Calculated properties

compound; symmetry; case; functional; surface energy per unit area [J/m^2]
AuTa3; R-3m; (01-12) face; r²SCAN; 2.35
CdIn2GeP4; I-4; (102) surface; r2SCAN+rVV10; 0.84